Computed values

DFT (LDA) gives titanium molybdenum nitride (TiMoN2) (space group #25) (+2% biaxial strain parallel to (100), zero out-of-plane strain) (remark: doubtful) a D(E) averaged from about 0.2 eV below to about 0.2 eV above EF of 0.102 states/eV per atom.
DFT-PBE gives TiO2 (space group P6222) a formation energy of -3.1 eV atom⁻¹. In the lab, TiO2 (rutile, P42/mnm) shows a formation enthalpy of -944.75 kJ/mol (298.15 K, oxygen combustion calorimetry).
rev-vdW-DF2 predicts that WZrS3Se (space group #156) has a density ρ of 5.992 g/cc, a mean NN distance of 2.516 angstrom, a length of lattice vector a of 3.472 angstrom, a length of lattice vector c of 11.95 angstrom and a mean distance between the zirconium site and the 6 closest atoms of 2.535 angstrom.
DFT-PBE gives TaSi4C5 (space group #160) a formation energy of -0.1 eV atom⁻¹.